We ran r²SCAN+rVV10//rev-vdW-DF2 on the dissociation of CHNH* into CNH* and H* on N-terminated ε-TaN(10-11) (remark: not checked against measurements) and found that its ΔE_r (each adsorbed species calculated separately) is 0.26 eV.

We ran optB88-vdW//rev-vdW-DF2 on the reaction Pt(CH3)(cod)* → Pt(cod)* + CH3* on Si-terminated PtSi(011) (axes b < a < c) (cod: 1,5-cyclooctadiene) (remark: this method puts whole depositions too far uphill) and found that its ΔE_r (each adsorbed species calculated separately) is -1.31 eV.

We ran r²SCAN+rVV10//rev-vdW-DF2 on splitting of chemisorbed CH2NCH2 into adsorbed CH2NCH and a hydrogen adatom on Si-terminated WSi2(112) with the tetragonal structure (remark: not checked against measurements) and found that its ΔE_r (each adsorbed species calculated separately) is 0.24 eV.

We ran RPBE//rev-vdW-DF2 on AlI2* → AlI* + I* on the Al-terminated θ-CuAl2(001) surface (remark: this method puts whole depositions too far uphill) and found that its ΔE_r (each adsorbed species calculated separately) is 0.18 eV.

When the reaction As (second layer) + Si (top layer) → As (top layer) + Si (second layer) (direct exchange between the top two layers; the two bonded atoms swap places directly, with no adatom or vacancy to help) on clean strained-Si (001) surface (2×1, −1.5% in-plane strain) (2.29 nm² cell) is calculated with rev-vdW-DF2//r²SCAN+rVV10 (remark: not checked against measurements), the ΔE_rxn is -0.92 eV.

We ran r²SCAN+rVV10//rev-vdW-DF2 on the reaction Me-amd* + CH3CH2OH* → HMe-amd* + CH3CH2O* on Ru(0001) (HMe-amd: N,N'-dimethylacetamidine, Me-amd: N,N'-dimethylacetamidinate) (remark: not checked against measurements) and found that its ΔE_r (each adsorbed species calculated separately) is -0.43 eV.

We ran rev-vdW-DF2 on the reaction NBN* → BN* + N* on Rh(111) (remark: not checked against measurements) and found that its ΔE_r (each adsorbed species calculated separately) is -0.30 eV.

We ran r²SCAN+rVV10//rev-vdW-DF2 on the surface reaction Al(CH3)2Cl2* + RuCl3* ⟶ Ru(CH3)Cl3* + Al(CH3)Cl2* on the Al-terminated RuAl(100) slab (remark: this method puts whole depositions too far uphill; a bond is so stretched that an adsorbate may be little more than its pieces) and found that its ΔE_r (each adsorbed species calculated separately) is -0.50 eV.

We ran RPBE//rev-vdW-DF2 on CH2CNCH2* → CH2NC* + CH2* on Si-terminated CoSi2(111) (remark: not checked against measurements) and found that its ΔE_r (each adsorbed species calculated separately) is 0.02 eV.

When the reaction NH2* + BuSH → SBu* + NH3 (BuSH = butanethiol) on α-cristobalite SiO2(101) with a surface NH2 density of 4.9 nm⁻² (1.63 nm² cell) is calculated with optB88-vdW//r²SCAN+rVV10 (remark: not checked against measurements; the gaseous product is hardly bound there; the slab has a lower form; the surface is metastable, as it has a lower form), the reaction energy before product desorption, relative to the separated reactants is 0.02 eV.

When the dissociation of adsorbed CHCHCHC into adsorbed CCHCHC and H on the Al/Ir-terminated IrAl(110) surface is calculated with r²SCAN+rVV10//rev-vdW-DF2 (remark: not checked against measurements), the ΔE_r (each adsorbed species calculated separately) is -0.38 eV.

We ran r²SCAN+rVV10 on the reaction [C5H7O2]* + Mo(C6H6)2 → [C5H7O2]Mo(C6H6)* + C6H6 at a full inhibitor layer of acetylacetone (enol) (bound by Hacac → C5H7O2* + ½ H2; 3.4 per nm²), less one molecule per cell, on clean (100)-oriented TiN surface (1.78 nm² cell) (remark: not checked against measurements; a structure isn't fully relaxed) and found that its reaction energy before product desorption, relative to the separated reactants is 0.29 eV and its reaction energy to the fully separated products, referenced to the separated reactants is 0.61 eV.

When the reaction cyclo[C(CCH)CCHCHCH]* → cyclo[C(C)CCHCHCH]* + CH* on Ni/Si-terminated NiSi(111) is calculated with rev-vdW-DF2 (remark: not checked against measurements; the surface itself rearranges), the ΔE_r (each adsorbed species calculated separately) is 0.37 eV.

We ran optB88-vdW//r²SCAN+rVV10 on the reaction [C4H7O]* + Mo(CO)6 → [C4H7O]Mo(CO)5* + CO at a full inhibitor layer of butanal (bound by butanal → C4H7O* + ½ H2; 4.0 per nm²) on bare W(110) (1.48 nm² cell) (remark: not checked against measurements) and found that its reaction energy before product desorption, relative to the separated reactants is 1.29 eV.

We ran RPBE//rev-vdW-DF2 on the reaction CH3CH(CH3)NC(CH3)NC(CH2)CH3* → CH3CH(CH3)NC(CH3)NC(CH)CH3* + H* on Al/Ni-terminated NiAl(110) (remark: not checked against measurements) and found that its ΔE_r (each adsorbed species calculated separately) is -0.01 eV.

We ran optB88-vdW//rev-vdW-DF2 on the reaction AlH2(CH3)* → AlH(CH3)* + H* on Al/Sc-terminated Al3Sc(111) (remark: this method puts whole depositions too far uphill) and found that its ΔE_r (each adsorbed species calculated separately) is -0.37 eV.

We ran ωB97M-V//r²SCAN+rVV10 on the ligand transfer O* + BF3 → O-BF2* + F*, which hands F to a top Hf atom (originally bonded to 6 O) on bare monoclinic HfO2(-111) (1.31 nm² cell) (remark: not checked against measurements; the ligand ends on another atom) and found that its E_rxn at the lowest-energy site found, separated reactants → product is -2.42 eV.

We ran RPBE//r²SCAN+rVV10 on the etch step (*N)2SiF2 + HF(g) → (*N)SiF3 + *NH (HF breaking the Si-N back bond, with a neighbouring group of the surface as the proton's relay; once the site has reacted with 1 HF; the site also has a dative bond to *NH) on amorphous Si3N4 with 4.3 NH2 and 4.3 NH per nm² (at the Si that starts bonded to F at 1.64, F at 1.68, N at 1.86, N at 1.96 and N at 1.97 Å, whose 1.86 Å bond breaks, 1.16 nm² cell) (remark: not checked against measurements; its edge-sharing tetrahedra may be unusually reactive; one patch of a glass that a learned potential made; one site of one small amorphous model; other bonds change too; the surface is metastable, as it has a lower form) and found that its reaction energy from separated reactants to product is -3.62 eV.

We ran optB88-vdW//rev-vdW-DF2 on the Langmuir–Hinshelwood step cyclo[CCH2CH2CCHCH2CH2CH](a) + O(a) → cyclo[CCCH2CH2CCHCH2CH2](a) + OH(a) over Ir(211) (remark: not checked against measurements) and found that its ΔE_r (each adsorbed species calculated separately) is -0.55 eV.

When the reaction H2O* + O* → 2 OH* on Al/Co-terminated CoAl(110) is calculated with rev-vdW-DF2 (remark: not checked against measurements), the ΔE_r (each adsorbed species calculated separately) is -0.51 eV.

We ran r²SCAN+rVV10 on the reaction O-H* + HfCp2Cl2 → O-Hf(C5H5)Cl2* + CpH (with further changes of bonds; HfCp2Cl2 = dichlorobis(cyclopentadienyl)hafnium) on amorphous TiO2 with 4.1 OH per 100 Å² of surface (1.46 nm² cell) (remark: not checked against measurements; one patch of a glass that a learned potential made; other bonds change too) and found that its reaction energy to the fully separated products, referenced to the separated reactants is -0.97 eV and its desorption energy of the gaseous by-product is 0.05 eV.

We ran HSE06-D3(BJ)//r²SCAN+rVV10 on the reaction Si3H8(g) → Si2H5* + SiH3* (dissociative adsorption) at the two atoms of one dimer (bare Ge and bare Ge) on otherwise Cl-covered Ge(001)-2×1 (2.56 nm² cell) (remark: not checked against measurements; one fragment hasn't reached its own site; other bonds change too) and found that its reaction energy relative to the separated reactants is -0.97 eV.

We ran rev-vdW-DF2 on the reaction CH3NH* → CH2NH* + H* on Si-terminated ZrSi2(021) (axes c < a < b) (remark: not checked against measurements) and found that its ΔE_r (each adsorbed species calculated separately) is 0.50 eV.

When the reaction Hf(N(CH3)2)2(NH)* → Hf(N(CH3)2)2* + NH* on Hf/N-terminated HfN(100) is calculated with optB88-vdW//rev-vdW-DF2 (remark: this method puts whole depositions too far uphill; the program warned about an electronic state), the ΔE_r (each adsorbed species calculated separately) is 1.44 eV.